Calculated properties

With GGA-PBEsol, we obtain for Cs₂Pt₃S₂Se₂ (Fmm2) (-2% biaxial strain in the (001) plane) an orientationally averaged effective hole mass (harmonic average) of 1.167 m_e, an energy difference ΔE with respect to the unstrained lattice of 5.630 meV per atom and a half-trace of the in-plane stress tensor (compression negative) of -1.619 GPa. Calculations on HfO₆Pb₂Sn (R3m) with GGA-PBEsol yield an orientationally averaged effective hole mass (harmonic average) of 0.877 m_e.